Computed values

r²SCAN gives CeZrSb (I4/mmm, tetragonal) a density ρ of 7.09 g/cm3, a formation energy ΔE_cp relative to the most competing phases of 48 meV/atom, a cohesive energy E_c of 4.96 eV/atom and a Fermi-level density of states of 0.83 per eV per atom.
HSE06, on the structure from r2SCAN+U predicts that LiV₂O₅ (Pmn2₁, orthorhombic) has a clamped-ion dielectric permittivity ε(∞) of 4.11.
phonons alone in r2SCAN, at 300 K predicts that Dy₂ZrN₃ (P-3m1, trigonal) has a conduction-electron mean free path at room temperature calculated with r2SCAN plus any correction for spin-orbit interaction of 9.1 nm and a phonon contribution to the electrical resistivity at room temperature at the r2SCAN level, with any spin-orbit coupling (SOC) correction included of 19.80 uOhm cm.
DD-r2SCANH with spin-orbit coupling gives Ca2Bi10O17 (P1) a calculated bandgap energy of 3.79 eV.
Boltzmann equation in r2SCAN gives beta-K2SO4-type Ba₂SiO₄ a relative coherence contribution to the lattice thermal conductivity at room temperature (r2SCAN) of 27.49 %, a ratio of largest to smallest principal lattice thermal conductivity at room temperature from the phonon Boltzmann equation at the r²SCAN level of 1.31, a lattice thermal conductivity along the least conductive direction at room temperature (BTE, r2SCAN) of 1.02 W m⁻¹ K⁻¹, a mean phonon Γ/ω (r2SCAN, 300 K) of 4.8 % and an average κ_L at room temperature (BTE, r2SCAN) of 1.18 W m⁻¹ K⁻¹.
r²SCAN predicts that BaGe₂O₅ (C2/c, monoclinic) has a density ρ of 4.51 g/cm3, a formation energy ΔE_cp relative to the most competing phases of 39 meV/atom and a cohesive energy E_c of 5.23 eV/atom.
HSE gives HoBiS3 (R3c) an a-axis lattice thermal conductivity at room temperature (BTE, HSE06) of 1.48 W m⁻¹ K⁻¹, a lattice thermal conductivity along the b axis at room temperature from the Boltzmann transport equation with HSE06 of 1.48 W m⁻¹ K⁻¹, a c-axis κ_l at room temperature obtained by solving the BTE at the HSE06 level of 1.67 W m⁻¹ K⁻¹, a mean free path above which phonons carry half of the heat at room temperature (Boltzmann transport, HSE06) of 11.7 nm, an isotopically pure mean κ_L at room temperature (HSE06, BTE) of 1.54 W m⁻¹ K⁻¹ and a fractional four-phonon scattering rate Γ_4/Γ_tot of heat-carrying phonons at room temperature from the HSE06 Boltzmann transport equation (BTE) of 13.8 %.
r2SCAN+rVV10 gives a (1 5 1) slab of Mn₃Pd₇ (Cmmm, orthorhombic) a work function of 4.77 eV.
HSE predicts that kesterite Ag₂ZnSiSe₄ has a calculated bandgap energy of 1.97 eV.
GGA-PBEsol predicts that ZrTaC₂ (R-3m, rhombohedral) has a bulk elastic modulus of 290 GPa.
r²SCAN predicts that the (110) surface of famatinite-type InGa3P4 (I-42m) has a specific surface energy of 0.85 J m⁻².
Boltzmann equation in r2SCAN predicts that CuMgInTe3 (Cm) has a relative coherence contribution to the lattice thermal conductivity at room temperature (BTE, r2SCAN) of 0.66 %, a ratio of largest to smallest principal lattice thermal conductivity at room temperature from the phonon Boltzmann equation at the r²SCAN level of 1.38, a lattice thermal conductivity along the least conductive direction at room temperature (BTE, r2SCAN) of 5.34 W m⁻¹ K⁻¹, a mean phonon Γ/ω (r2SCAN, 300 K) of 1.5 % and an average κ_L at room temperature (BTE, r2SCAN) of 6.17 W m⁻¹ K⁻¹.
phonons at Γ and the response to a field (r2SCAN) gives Mg2SeS (P-4m2) a static dielectric constant ε_s (AMSET input) of 6.5 and an effective polar optical phonon energy of 48 meV.
r²SCAN gives a (1 0 1) slab of Nb₄ZnSi (P4/mcc, tetragonal) a work function of 4.02 eV.
r2SCANh predicts that Rb2TeS4 (P21/c) has a magnetization M of 0.00 μ_B/atom.
r2SCAN with independent particles and HSE06's gap, at long wavelengths predicts that Sr₄Ta₆O₁₉ (I23, cubic) (gap: HSE06, wavelength: 589, thickness: 500) has an index of refraction n(λ → ∞) at the independent-particle level of 1.99 and an IPA birefringence Δn(0) in the static limit of 0.000.